compound; space group; system; method; remark; surface formation energy [J/m²]
NaLaScSbO₆; #7; (001)-oriented surface; r²SCAN; -; 1.24
ZnAl3; Pm-3m; (221) surface; r²SCAN; -; 0.91
Fe-Al compound Fe₅Al₆; #71; (001)-oriented surface; r²SCAN; -; 1.85
ordered In₀.₇₅Ga₀.₂₅Bi; #215; (221)-oriented surface; r2SCAN+rVV10; -; 0.45
scandium thallium oxide (Sc₃TlO); #221; (111)-oriented surface; r2SCAN+rVV10; -; 1.38
Ba-Ir-In compound BaIr₂In₅; #71; (011)-oriented surface; r²SCAN; -; 0.85
InSe2; P21/c; (100) surface; r2SCAN+rVV10; -; 0.15
beryllium tin antimonide (BeSnSb₂); #122; (110)-oriented surface; r2SCAN+rVV10; -; 0.81
In₃AsSe₂S; #8; (201)-oriented surface; r2SCAN+rVV10; -; 0.54
Y3InSe6; Cmc21; (021) surface; r2SCAN+rVV10; -; 0.67
chalcopyrite MgSnP₂; -; (110)-oriented surface; r2SCAN+rVV10; -; 0.91
Ag₂MgGeS₄; #7; (032)-oriented surface; r²SCAN; perhaps lowered by a distortion; 0.40
Hf4GaC2; Cmcm; (130) surface; r²SCAN; -; 1.94
perovskite DyGaO₃; -; (121)-oriented surface; r²SCAN; -; 1.46
CdGa₄P₄S; #160; (112̄6)-oriented surface; r2SCAN+rVV10; -; 1.06
ordered Cd₀.₇₅Zn₀.₂₅Te; #121; (110)-oriented surface; r2SCAN+rVV10; -; 0.39